Calculated properties

With r2SCAN, we obtain for Na2HI (space group #129) an energy above the hull (EAH) of 17 meV per atom, a cohesive energy of 2.30 eV per atom, a density ρ of 3.07 g/cc and a spin-orbit-corrected formation energy per atom of -0.861 eV per atom.

With r2SCAN, we obtain for Y4PdGa (space group C2/c) an electron occupation of the 4d subshell per yttrium atom of 2.0, a DOS-weighted average of E − EF over occupied Y 4d states of -1.45 eV, an electron occupation of the 4d subshell per palladium atom of 9.2, a DOS-weighted average of E − EF over occupied Pd 4d states of -3.74 eV, an electron occupation of the 4s subshell per gallium atom of 1.2 and a DOS-weighted average of E − EF over occupied Ga 4s states of -6.23 eV.

With r2SCAN+rVV10, we obtain for C22H32NiO4P2S4 (space group P-1) an electron occupation of the 3p subshell per phosphorus atom of 1.7, a DOS-weighted average of E − E_VBM over occupied P 3p states of -6.14 eV, an electron occupation of the 2p subshell per oxygen atom of 4.4, a DOS-weighted average of E − E_VBM over occupied O 2p states of -5.43 eV, an electron occupation of the 3p subshell per sulfur atom of 4.5 and a DOS-weighted average of E − E_VBM over occupied S 3p states of -2.97 eV.

Calculations on LaIn2Sb (space group #123) with r2SCAN+rVV10 yield a bulk modulus K of 57 GPa.

With r2SCAN+rVV10, we obtain for Ba2InPbP (space group #11) an average volume per atom of 37 Å³/atom.

With HSE06, we obtain for NaLaTc2O8 (space group #82) a maximum magnitude of the atomic-sphere moment μ(Tc) of 0.43 μ_B.

Calculations on AcPtAl2Ge (space group #107) with r2SCAN yield a L* of 78, a CIE 1976 a* coordinate of -1, a b* value of 2 and a colour coordinate C* (CIELAB) of 2.

Calculations on LiCuSe (space group #62) with HSE06 yield a calculated smallest direct band-gap energy Eg,dir of 1.74 eV and a calculated energy gap including spin-orbit interaction of 1.71 eV.

With HSE06, we obtain for Cs4HI2Br (space group P2/m) a calculated bandgap of 4.2 eV.

Calculations on Sr5Ge5Si2 (space group #12) with r2SCAN yield a L* of 69, a CIE 1976 a* coordinate of -1, a b* value of -4 and a colour coordinate C* (CIELAB) of 4.

With r2SCAN, we obtain for BaNi2P2 (space group #139) (remark: metallic, and in good metals electrons carry most of the heat) an electronic thermal conductivity LσT at room temperature (Wiedemann–Franz) of 22 W m-1 K-1, a B/G of 1.99, a P-wave velocity VP of 4.85 km/s, a shear wave velocity of 2.66 km/s, a Debye velocity of 2.97 km/s, a θD of 335 K and an amorphous limit of the lattice thermal conductivity of 0.81 W m-1 K-1.

Calculations on Sr2Pd7 (space group R-3m) with r2SCAN (remark: metallic, and in good metals electrons carry most of the heat) yield a B/G of 2.66, a P-wave velocity VP of 4.29 km/s, a shear wave velocity of 2.14 km/s, a Debye velocity of 2.41 km/s, a θD of 268 K and an amorphous limit of the lattice thermal conductivity of 0.67 W m-1 K-1.